We ran revTPSS on Sn substituting for Mo in β-MoSi2 (P6222) (1 in 9) and found that its calculated energy separation between the highest filled and lowest empty states is 0.000 eV.